With r2SCAN ΔSCF on r2SCAN+rVV10 geometries, we obtain for an N atom (in a molecule with no bond to the surface; bonded to N and C) of intact adsorbed benzotriazole on hydroxylated α-Al2O3(0001) (15.3 bridging OH/nm²) (at a coverage of 0.73/nm²) (remark: its lab check passed, but had no case like this) a N 1s binding energy (referenced to the vacuum level of the adsorbate-free surface, calibrated to one measured line) of 404.00 eV.

With harmonic transition-state theory on rev-vdW-DF2, we obtain for the reaction CH3CH2I* → C2H5* + I* on Ru(0001) precovered with 1.3 dmpd per nm² (1.59 nm² cell, dmpd: 2,4-dimethylpentadienyl) (remark: this method missed its lab check on clean surfaces' barriers; further bonds break past the saddle) a log10 of the forward rate constant in s⁻¹ at 200 °C of 11.8, a log10 of the forward rate constant in s⁻¹ at 300 °C of 12.0, a log10 of the forward rate constant in s⁻¹ at 400 °C of 12.2 and a log₁₀(k_−1/s⁻¹), reverse step, per site with θ = 1 for each reacting adsorbate, T = 300 °C of -1.4.

Calculations on O interstitial near the o-Hf0.5Zr0.5O2(100)/a-SiO2 interface (0.4 Å into the orthorhombic Hf0.5Zr0.5O2 from interface 1, bonded to 1 Hf + 2 O at charge +2, bonded to 1 Hf + 1 Si + 1 Zr at charge -2) with hybrid DFT (HSE06) (remark: one site in one model; the defect moves or rebonds away from this site) yield an integrated spin density in charge state -2 of 0.00 μ_B, an O–Si bond length, the shortest bond of the O atom, in charge state -2 of 1.631 angstrom and an IAO charge of the O atom, charge state -2 of -0.83 e.

Calculations on a substitutional Pd impurity at the Al site in wurtzite aluminum nitride (charge -1, spin 1, about Cs symmetry, nucleus: N with 3 Al at 1.84 to 1.85 Å and 1 Pd at 2.13 Å, 2.13 Å from the atom with the most spin, mean of 2 alike) with hybrid DFT (HSE06) yield a principal component of A(¹⁴N) with the smallest absolute value of 6.17 MHz, a principal component of A(¹⁴N) with the second-largest magnitude of 7.25 MHz, a largest-magnitude principal component of the nitrogen-14 hyperfine interaction of 21.4 MHz and a core spin-polarisation contribution to the ¹⁴N Fermi contact term of -5.05 MHz.

With HSE06 ΔSCF on r2SCAN+rVV10 geometries, we obtain for a C atom (bonded to H and 2 C; C-C 1.36 to 1.48 Å) of intact adsorbed Pt(MeCp)Me3 on pristine p(2×2)-reconstructed Ge(100) with buckled dimers (at a coverage of 0.78/nm²) (remark: its lab check passed, but had no case like this; partly dissociated, with a bond stretched by over 18%; at best metastable, as a reacted form is lower; less sure, as electrons probably drifted into a level that the hole pulls down) a C 1s binding energy (referenced to the vacuum level of the adsorbate-free surface, calibrated to one measured line) of 288.90 eV.

Calculations on a H–C defect pair (H_i–C_O) in HZO (HfZrO4) (Pc) (O position, neighbour shell 1 Hf + 2 Zr averaging 2.11 Å, spin moment 0 μB at q = +1, 1 μB at q = 0) with DD-r2SCAN (remark: a lower electronic state was found; one charge is never the lowest (negative U); one vibration describes it poorly; from an extrapolated curve; such values missed their lab check) yield a Huang–Rhys factor in charge state 0, starting from the geometry of charge state +1 of 79.

Calculations on the etch step (*O)(*Si)(*SiF)SiF + HF(g) → (*O)(*Si)SiF2 + *SiHF (HF breaking the Si-Si dimer bond; O inserted in one of its back bonds) on fluorine-passivated Si(100)-2×1 surface with one fluorine atom on each dimer atom (in-plane cell area of 1.18 nm²) with transition-state theory on HSE06-D3(BJ)//r2SCAN+rVV10 with a ωB97M-V cluster correction (remark: r2SCAN+rVV10 missed its lab check on barriers) yield a log10 k (k in s⁻¹, reaction from the adsorbed state, 25 °C) of -15.7 and a log10 k (k in s⁻¹, reaction from the adsorbed state, 250 °C) of -3.7.

With ωB97M-V//ωB97X-D3(BJ), we obtain for the gas-phase oxidative addition TaHCp2 + CH3OH → TaH2(CH3O)Cp2 an Eckart transmission coefficient at 100 °C for the highest-energy transition state of the singlet path of 2, an Eckart transmission coefficient at 200 °C for the highest-energy transition state of the singlet path of 1.6, an Eckart transmission coefficient at 300 °C for the highest-energy transition state of the singlet path of 1.4 and an Eckart transmission coefficient at 400 °C for the highest-energy transition state of the singlet path of 1.3.

With LAK on r2SCAN geometries, we obtain for an O atom (bonded to 3 In and 1 Zn at 1.97 to 2.17 Å) in amorphous In-Ga-Zn oxide (In:Ga:Zn = 3:2:1) (defect-free, quenched sample 8) (remark: such values missed their lab check; a learned potential made the glass; the sign means little, as η is near 1) a C_Q(¹⁷O) of 2.65 MHz.

Calculations on the formation of NH2NH* and H* from N2H4* on the Rh(211) slab with Cp preadsorbed at a surface density of 1.7 nm⁻² (A = 1.78 nm²) with RPBE//rev-vdW-DF2 (remark: the search may have missed a lower arrangement of the layer) yield a forward barrier Ea,fwd, referenced to the adsorbed reactant of 0.80 eV and a reverse activation energy relative to the separately adsorbed products of 1.30 eV.

Calculations on the reaction La-O + NH3 → La-NH2 + H-O of one molecule with one La-O bond in La2Hf2O7 glass (one reaction site selected for a low transition state, bond length 2.43 Å, 5 O on the attacked La, 1 Hf and 2 La on the leaving O, angles to that bond at O of 118° and 129°) with r2SCAN on r2SCAN+rVV10 geometries (remark: not checked against measurements; a learned potential made the glass; other bonds change too; the search is unsure in glasses with a metal) yield a relative energy ΔE of the reactant complex (free gas + empty glass = 0) of 0.24 eV.

Calculations on *Ir(CH2CHCH2)(CO)3 → *Ir(CH2CHCH2)(CO)2 + *CO on Ir(211) (CO precoverage 7.7 nm⁻²) (A = 1.82 nm²) with rev-vdW-DF2 yield a dTS(Ir-C), breaking bond of 2.61 angstrom, an abs(ν_imag) at the TS, rigid slab of 49 cm^-1, a net Bader charge of the adsorbate at the transition state of -0.13 e and a zero-point energy correction to the forward activation energy of -0.01 eV.

Calculations on a surface In atom (bonded to 2 P, and to O of the adsorbate; 0.6 Å below the adsorbate-free surface's top heavy atom) beside reacted RuO4 (split into O3Ru (on In and P) and O (on In and P)) on bare InP (110) substrate (at a coverage of 0.68/nm²) with HSE06 ΔSCF on r2SCAN+rVV10 geometries (remark: its lab check passed, but had no case like this; other products may be lower) yield an In 3d5/2 core-level shift with respect to the substrate line of 0.87 eV.

With B2GP-PLYP-D3(BJ)//ωB97X-D3(BJ), we obtain for the gas-phase dissociative electron attachment e⁻ + P(iPr)3 → P(iPr)2⁻ + iPr (remark: not checked against measurements) a thermodynamic energy threshold E_thr at 0 K of 1.85 eV.

Calculations on an O atom (neighbours Zn at 1.94 Å (which has 3 O), Zn at 1.97 Å (3 O), Zn at 2.01 Å (4 O), Zn at 2.06 Å (4 O); 3.24 Å from the defect) at an O vacancy (charge 0; the missing O was bonded to 2 In and 2 Zn; nearest metals In at 1.3 Å, Zn at 2.1 Å, In at 2.4 Å, Zn at 3.1 Å and Zn at 3.1 Å) in amorphous In-Ga-Zn-O (In:Ga:Zn = 2:1:3) (spectral broadening 1 eV, measured ZnO peak used as the energy calibration standard) with r2SCAN with half a core hole (remark: not checked against measurements; a learned potential made the glass) yield an O K-edge absorption cross section at the 1st of 4 peaks of 1.14 Mb, an O K-edge XAS peak cross-section (peak 2 of 4) of 1.08 Mb, a maximum cross-section of the 3rd of 4 peaks in the O K-edge absorption spectrum of 0.80 Mb and a cross section at the 4th of 4 maxima in the O K-edge XANES of 0.66 Mb.

With rev-vdW-DF2//r2SCAN+rVV10, we obtain for the reaction Hf* + 4 F* + 2 HNMe2(g) → Hf vacancy + HfF2(NMe2)2(g) + 2 HF(g) at a top Hf atom (originally bonded to 6 F) on HfF4 surface with (-111) orientation (cell area 1.78 nm²) (remark: r2SCAN+rVV10 missed its lab check on which materials etch) an overall reaction energy per atom removed of 4.51 eV.

With HSE06 ΔSCF on r2SCAN geometries, we obtain for a metal with a share of the trapped electrons at interstitial H (charge -1; with two electrons trapped on metals) in amorphous In-Ga-O with In:Ga = 3:1 (remark: not checked against measurements; a learned potential made the glass; most sites may ionize in a larger cell; some sites aren't minima in HSE06; most sites include a lasting rearrangement of the glass; most sites are probably less stable than at charge +1) an In 3d ΔBE spread (1σ over the 48 selected sites that are In) of 0.28 eV.

Calculations on a substitutional As impurity at the O site in ordered inverse spinel zinc orthostannate (P4122) (site 8d, coordination Zn ×3, Sn ×1, d_avg = 2.04 Å) with r2SCAN with HSE06 band edges (remark: a charge may not be stable; the host's gap may be too narrow; this method missed its lab check) yield a (+1/+2) thermodynamic transition level above the valence band edge of 2.05 eV and a (+1/+2) thermodynamic transition level below the conduction band edge of 1.22 eV.

Calculations on HCOOH on C-type (bixbyite) In2O3(111) after fluorination to 3.4 bridging F per square nanometre (undissociated, 0.56 molecules/nm²) with RPBE-D3//r2SCAN+rVV10 (remark: not checked against measurements; at best metastable, as a reacted form is lower in r2SCAN+rVV10; a bond of the surface opens) yield a ΔE_ads (negative means binding) of -0.99 eV.

With r2SCAN on r2SCAN+rVV10 geometries, we obtain for a C atom (in C9H17HfN2; bonded to H, 2 C and Hf; one of 5 alike) of reacted HfCp(NMe2)3 (split into C9H17HfN2 (on O) and C2H6N (on Sn)) on bare (110) surface of rutile SnO2 (at a coverage of 0.78/nm²) (remark: other products may be lower) a ground-state Bader charge of C of -0.20 e, a QTAIM charge of C in the presence of the core hole, including the hole's charge of -1.29 e, an adsorbate Bader electron gain in the core-hole state (overstates charge transfer) of 0.23 and a spread of initial-state C 1s binding-energy shifts over like sites (maximum minus minimum) of 0.23 eV.

With r2SCAN-D4/SMD//B3LYP-D4 with no outer waters, we obtain for the aqueous equilibrium [TaO(OH)4(H2O)]⁻ + C2H5NO2 ⇌ [TaO(C2H4NO2)(OH)3]⁻ + 2 H2O (ligand, in any protonation state: acetohydroxamate) (remark: not checked against measurements, and ωB97M-V/SMD's mean absolute error on binding constants is 9.3 log units) a log K at 25 °C of 8.5.

Calculations on W substituting for Ru at the RuAl(110)/Ti-terminated TiN(111) coincidence interface (A = 1.64 nm² per solute, coincidence lattice of 13:21 surface meshes, azimuthal rotation 11.3°, TiN strained by 1.7% and -1.2%) with DFT (r2SCAN) (remark: not checked against measurements; an idealized interface, with no sites tried inside the TiN; the conductor would break within itself first) yield a ΔEFS of a substitutional solute, bulk RuAl site to RuAl fracture surface (negative if bound) of -1.02 eV.

Calculations on Be-substituted wurtzite Zn0.67Mg0.33O (4.17% cation-site substitution) (zero stress, single Zn30Mg16Be2O48 SQS, monodomain state) with r2SCAN+rVV10 (remark: not checked against measurements) yield an e33 of 1.44 C/m², an e31 of -0.65 C/m², an e15 of -0.48 C/m² and a thin-film piezoelectric stress constant e31,f (clamped) of -1.44 C/m².

With r2SCAN + one-dimensional multiphonon theory with HSE06 coupling, we obtain for a substitutional Rh impurity at the Mg site in magnesium oxide (MgO) (Fm-3m) (spin-polarized, total moment 1 μB at charge state 0 and 2 μB at charge state -1) (remark: depends on where the coupling is taken; such values missed their lab check badly, and real capture can be far faster) an electron trapping cross-section at 300 K, direct multiphonon mechanism, trap charge 0 before capture of 6e-19 cm².